First-principles data

We ran B2GP-PLYP-D3(BJ)//ωB97X-D3(BJ) on gaseous Ta(O)H(OiPr)2 (name: hydridodiisopropoxooxotantalum) (remark: not checked against measurements; the ion is at best metastable) and found that its VDE of the anion is 0.69 eV. When a 5-layer stack of GaS in AbbA BccB CaaC AbbA BccB stacking (sites lettered from the bottom, anions in capitals) is calculated with optB86b-vdW (remark: not checked against measurements), the average electrostatic potential at the atoms of layer 2 relative to those of layer 1 (layers numbered from the bottom) is -8.7 mV, the average electrostatic potential at the atoms of layer 3 relative to those of layer 2 (layers numbered from the bottom) is -15.4 mV, the average electrostatic potential at the atoms of layer 4 relative to those of layer 3 (layers numbered from the bottom) is -16.0 mV and the average electrostatic potential at the atoms of layer 5 relative to those of layer 4 (layers numbered from the bottom) is -22.3 mV. When a free pair of neutral gallium and cadmium atoms (lowest electronic state found) is calculated with scalar-relativistic r²SCAN, the E_HOMO at R = 2.2 Å is -3.82 eV, the E_HOMO at R = 2.4 Å is -3.65 eV and the E_HOMO at R = 2.6 Å is -3.51 eV. When SiHCl2_ads → SiHCl_ads + Cl_ads on silicon-terminated Mo5Si3(110) is calculated with r²SCAN+rVV10//rev-vdW-DF2 (remark: the same calculation in rev-vdW-DF2 missed its lab check), the activation barrier relative to the adsorbed reactant is 0.96 eV. We ran HSE06 ΔSCF on r²SCAN geometries on an In atom (neighbours O at 2.06, 2.16, 2.27 and 2.36 Å; H at 1.83 and 2.04 Å; nearest metal Zn at 3.38 Å; 1.83 Å from the defect) at an O vacancy holding two H (charge 0; as two H on metals; the missing O was bonded to 4 In; nearest metals In at 2.1 Å, In at 2.1 Å, In at 2.3 Å, In at 2.5 Å and In at 3.5 Å) in In-Zn-O in the amorphous phase (In:Zn at. ratio 1:1) (remark: not checked against measurements; a learned potential made the glass; includes a lasting rearrangement of the glass) and found that its In 3d core-level binding energy shift relative to the In average in the defect-free film is -0.05 eV. We ran r2SCAN on an In atom (bonded to 6 O; 3.75 Å from the defect) at an O vacancy holding two H (charge 0; as two H on metals; the missing O was bonded to 2 In and 2 Ga; nearest metals Ga at 2.1 Å, In at 2.1 Å, Ga at 2.2 Å, In at 2.5 Å and Ga at 3.3 Å) in In-Ga-O in the amorphous phase (In:Ga at. ratio 3:1) (remark: such values missed their lab check, which had only other elements; a learned potential made the glass) and found that its C_Q (e²qQ/h) of ¹¹⁵In is -246 MHz and its quadrupolar asymmetry parameter η_Q is 0.80. We ran HSE06 + a hydrogenic model with r²SCAN's band mass on a C-for-Sb substitution (C(Sb)) in gallium antimonide (remark: an unsure finite-size correction; spin-orbit coupling matters here, and is left out; not checked against measurements) and found that its acceptor ionization energy (0/−) is 0.02 eV and its (0/−) charge transition level below the CBM is 0.86 eV. We ran r2SCAN on B on Si's site next to interstitial Cu in α-quartz SiO2 (P3221) (charge 0, C1 symmetry, local vibrational mode: the 4th highest of 4, in a phonon gap) (remark: may lie within the host's longitudinal optical band) and found that its normalized kinetic energy distribution (KED) weight in the mode for a neighboring O atom 1.42 Å away from the defect's B is 0.02 and its inclination to the c axis of the motion of the boron atom in the defect is 80 deg. When MoO2Cl2 adsorbed on a full inhibitor layer of dichlorodimethylsilane (bound by SiMe2Cl2 + H* → SiC2H6Cl* + HCl; 3.6 per nm²) on OH-terminated amorphous Al2O3 (7.2 OH nm⁻²) (1.11 nm² cell) is calculated with HSE06-D3(BJ)//r²SCAN+rVV10 (remark: not checked against measurements; one patch of a glass that a learned potential made; the slab has a lower form), the E_ads of the molecule (negative = bound) is -0.54 eV. We ran r²SCAN ΔSCF on r²SCAN+rVV10 geometries on a C atom (bonded to 2 H, N and C) of intact adsorbed BuNH2 on hydroxylated m-HfO2(-111) with terminal and bridging OH coverages of 2.3 and 2.3 nm⁻² (coverage 0.76 per nm²) (remark: not checked against measurements) and found that its core-level C 1s binding-energy shift (relative to C bonded to 2 H, N and C in gaseous BuNH2) is -0.22 eV, its initial-state part of the C 1s shift (relative to C bonded to 2 H, N and C in gaseous BuNH2) is 1.01 eV and its final-state (screening) part of the C 1s shift (relative to C bonded to 2 H, N and C in gaseous BuNH2) is -1.23 eV. When the reaction AlH(Cp)* → Al(Cp)* + H* on Al-terminated γ-TiAl(110) is calculated with harmonic transition-state theory on rev-vdW-DF2 (remark: this method missed its lab check on barriers), the base-10 logarithm of the forward reaction rate constant in s⁻¹ at 200 °C is 8.8, the base-10 logarithm of the forward reaction rate constant in s⁻¹ at 300 °C is 9.7, the base-10 logarithm of the forward reaction rate constant in s⁻¹ at 400 °C is 10.3 and the log₁₀(k_−1/s⁻¹), reverse step, per site with θ = 1 for each reacting adsorbate, T = 300 °C is 5.6. We ran ωB97X-D3(BJ) on the product complex for the gas-phase ligand-exchange reaction MoI4 + AlH(CH3)2 → MoHI3 + Al(CH3)2I (triplet) and found that its Al–I distance (bond formed in the reaction) is 2.61 Å and its MBO of the Al–I bond that forms in the reaction is 0.63. We ran PW6B95-D3(BJ)//ωB97X-D3(BJ) on the formation of Nb(SiH2Cl)Cl4 from NbCl5 and SiH2 via gas-phase insertion (remark: the same calculation in ωB97M-V missed its lab check on transition metals' reaction enthalpies) and found that its ΔH of reaction at 298 K is -234.7 kJ mol⁻¹. We ran r²SCAN ΔSCF on an In atom (neighbours O at 2.04, 2.16, 2.24, 2.28 and 2.39 Å; nearest metal Zn at 3.24 Å; 3.01 Å from the defect) at interstitial H (charge +1; as a hydroxyl; nearest metals Ga at 2.6 Å, In at 2.6 Å, Ga at 2.7 Å, In at 2.8 Å and In at 3.0 Å) in amorphous In-Ga-Zn-O (In:Ga:Zn = 2:3:1) (remark: not checked against measurements; a learned potential made the glass; without the cell's charged background, about 0.2 eV higher per unit of positive charge) and found that its In 3d core-level binding energy shift relative to the In average in the defect-free film is 0.65 eV. When In–P bond cleavage in In(OH)2(H2O)-PH2 (InP cluster model) by acetic acid in aqueous solution (3 further explicit waters, etchant at 1 mol/L, an alternative to the lowest path found, a path on which the metal first binds the new group) is calculated with ωB97M-V/C-PCM//B3LYP-D4 (remark: this method missed its lab check; the metal has fewer neighbors than in many solids, so may react far more easily than its film; the metal may hold too few waters; ωB97M-V's barriers on metals are below measured ones), the activation free energy at 25 °C (largest rise from the reactants or any earlier minimum) is 115.8 kJ mol⁻¹. When an In atom (bonded to 5 O; 3.53 Å from the defect) at interstitial H (charge +1; as a hydroxyl; nearest metals In at 2.6 Å, In at 2.6 Å, Ga at 2.8 Å, Zn at 3.4 Å and In at 3.5 Å) in a-InGaZnO4 (low density, 4.75 g/cc) is calculated with r2SCAN (remark: such values missed their lab check, which had only other elements; a learned potential made the glass), the C_Q (e²qQ/h) of ¹¹⁵In is -316 MHz and the quadrupolar asymmetry parameter η_Q is 0.85. We ran scalar-relativistic Hartree-Fock on a free pair of neutral antimony and rhenium atoms (lowest electronic state found, relative to the separate atoms) (remark: not checked against measurements) and found that its pair potential V(r) at r = 0.9 Å is 475.7 eV and its pair potential V(r) at r = 1 Å is 304.9 eV. When the reaction [CHO2]* + Hf(NMe2)4 → NMe2* + [CHO2]Hf(NMe2)3* (Hf(NMe2)4 = tetrakis(dimethylamido)hafnium) at a full inhibitor layer of HCOOH (bound by HCOOH → CHO2* + ½ H2; 6.7 per nm²) on clean copper (111) surface (1.48 nm² cell, gas at 10 Pa) is calculated with transition-state theory on optB88-vdW//r²SCAN+rVV10 (remark: not checked against measurements; from a constrained structure, not a true saddle; with estimated vibrations), the log10[k(250 °C)/s⁻¹] for the adsorbed precursor state reacting is 2.5. When Al(CH3CH(CH2)CH3)2Cp adsorbed on Al-terminated Al3Ti(110) is calculated with r²SCAN+rVV10//rev-vdW-DF2 (remark: the same calculation in rev-vdW-DF2 missed its lab check on binding energies), the Gibbs free energy change on adsorption (harmonic) at 200 °C and 10 Pa is 0.60 eV, the Gibbs free energy change on adsorption (harmonic) at 300 °C and 10 Pa is 0.90 eV and the Gibbs free energy change on adsorption (harmonic) at 400 °C and 10 Pa is 1.18 eV. We ran optB88-vdW//rev-vdW-DF2 on CpH adsorbed on Si-terminated Mo3Si(110) (remark: the same calculation in rev-vdW-DF2 missed its lab check) and found that its adsorption energy E_ads (negative = bound) is -1.23 eV and its energy of formation from CH4(g) and H2(g) is 4.74 eV. We ran HSE06 on r²SCAN geometries on 4H-SiC (P63mc) with Al on 2.78% of the C sites (1.3×10²¹ cm⁻³) (periodic array of neutral dopants, site beside 4 Si (quasi-cubic), at the undoped r2SCAN lattice, site symmetry 3m, no spin-orbit coupling) (remark: not checked against measurements; another form is close in energy, and other methods may prefer it) and found that its magnetic moment per impurity atom is 1 μB, its site-projected magnetic moment of Al is 0.14 μB and its local magnetic moment on the neighbors of Al is 0.22 μB. We ran ωB97M-V//r²SCAN+rVV10 on the reaction [C5H13O2Si]* + Ru(tmm)(CO)3 → [C5H13O2Si]Ru(tmm)(CO)2* + CO (Ru(tmm)(CO)3 = tricarbonyl(trimethylenemethane)ruthenium) at a full inhibitor layer of trimethoxy(propyl)silane (bound by Si(nPr)(OMe)3 + H* → SiC5H13O2* + CH4O; 1.6 per nm²), less one molecule per cell, on OH-terminated amorphous Ta2O5 (4.7 OH nm⁻²) (1.27 nm² cell) (remark: not checked against measurements; one patch of a glass that a learned potential made; the slab has a lower form) and found that its E(adsorbed products) − E(separated reactants) is 0.41 eV and its ΔE, separated reactants → separated products is 0.73 eV. We ran HSE06 on r²SCAN geometries on the recoil ejection of Cl from the surface of H-terminated Si(111) (one H per surface Si) after addition of 1.7 HCl per nm² (kick along the outward normal to the Cl atom, which has 1 Cl-Si bond to the surface and lies 0.26 Å below the highest atom, 1.15 nm² cell at 0 K) (remark: the same calculation in r2SCAN missed its lab check on differences between elements' cohesive energies) and found that its neutral Cl removal energy at frozen geometry is 4.16 eV. We ran scalar-relativistic ωB97M-V on a free pair of neutral strontium and iodine atoms (lowest electronic state found, head-on collision, by centre-of-mass energy) (remark: not checked against measurements) and found that its r_min at 1000 eV is 0.702 Å and its r_min at 3000 eV is 0.4941 Å. We ran PBEsol ΔSCF on HSE06 geometries on an In atom (bonded to 3 O at 2.08 to 2.16 Å and 1 N at 2.16 Å; bonded to the added N; 6.0 Å into the amorphous InGa3Zn2O8 from the interface) at an O vacancy with added N (charge -1; 6.2 Å into the amorphous InGa3Zn2O8 from the interface) in a stack of a-HfO2 on a-InGa3Zn2O8 (remark: atoms' shifts narrowly missed their lab check; one small model of the interface; includes a wider rearrangement of the stack) and found that its In 3d core-electron binding energy shift (ΔCEBE), zeroed at the interior average of the amorphous InGa3Zn2O8 film without the defect is -0.06 eV, its initial-state component of the In 3d binding-energy shift, referenced to the average peak position inside the pristine a-InGa3Zn2O8 is 0.07 eV and its final-state contribution to the In 3d core-level shift relative to the mean line inside defect-free amorphous InGa3Zn2O8 is -0.13 eV. We ran r²SCAN+rVV10//rev-vdW-DF2 on the reaction SiClF3* → SiF3* + Cl* on Si-terminated NiSi2(111) (remark: not checked against measurements) and found that its reaction energy with each species adsorbed separately is -0.90 eV. When the aqueous conversion of [RuF4(H2O)2]⁻ (octahedral, doublet) to [RuF4]⁻ (square planar, quartet) (balanced by liquid water) is calculated with ωB97M-V/SMD//B3LYP-D4 with no outer waters (remark: not checked against measurements), the ΔG⦵ at 25 °C is 33.7 kJ mol⁻¹. We ran HSE06-D3(BJ)//r²SCAN+rVV10 on the reaction Mo(PhEt)* + H2 → Mo(H2)* + PhEt (with further changes of bonds, with the co-reactant's H-H bond parted) on amorphous Si3N4 with 4.3 NH2 and 4.3 NH per nm², carrying the product of Mo(PhEt)2 → Mo(PhEt)* + PhEt (1.16 nm² cell) (remark: not checked against measurements; a lower path may exist; its edge-sharing tetrahedra may be unusually reactive; one patch of a glass that a learned potential made; other bonds change too; the precursor's own reaction is doubtful; the saddle covers only part of the step; the slab has a lower form) and found that its activation energy E_a referenced to the adsorbed state is 1.69 eV and its apparent activation energy relative to the separated reactants is 1.54 eV. When the reaction Al* + 3 F* + HBr(g) → Al vacancy + AlF2Br(g) + HF(g) at a top Al atom (originally bonded to 4 F and 2 O) on a-AlOF (in a rebuilt form of the surface, 1.39 nm² cell) is calculated with HSE06-D3(BJ)//r²SCAN+rVV10 (remark: r2SCAN+rVV10 missed its lab check on which materials etch; one site of one small amorphous model), the overall energy of reaction per atom etched is 5.41 eV. We ran r²SCAN+rVV10 on N2H4/hydroxylated bixbyite Y2O3(111), bridging OH density 3.1 nm⁻² (coverage 0.52 per nm², intact) and found that its length of the shortest adsorbate-to-surface N-Y bond is 2.65 Å, its N-H(ads)···O hydrogen bond length (shortest, H···O) is 1.95 Å, its maximum adsorption-induced N–H bond length change is 0.017 Å and its largest change in nitrogen-nitrogen bond length on adsorption is 0.011 Å. When a free pair of neutral krypton and hafnium atoms (lowest electronic state found, classical scattering by the repulsive part of the potential, Hf striking Kr at rest, by laboratory energy) is calculated with scalar-relativistic r²SCAN (remark: not checked against measurements), the cross-section for nuclear stopping at an energy of 313 eV is 695 eV Å², the cross-section for nuclear stopping at an energy of 939 eV is 1300 eV Å², the cross-section for nuclear stopping at an energy of 3130 eV is 2400 eV Å² and the cross-section for nuclear stopping at an energy of 9390 eV is 4010 eV Å². We ran r2SCAN on an N dangling bond bonded to two Si and one Ga, close to the interface of Si3N4 on polar GaN faces (1.1 Å into the amorphous Si3N4 from interface 1, the Ga face, (0001), of GaN against Si3N4, total charge 0, reaction: N• + H2 → N-H + H) (remark: one path at one site in one model; the released atom ends up bonded, not free; the products have a lower arrangement; not checked against measurements) and found that its energy of the reaction-path end point relative to the neutral dangling bond and H2 at infinite separation is 0.92 eV.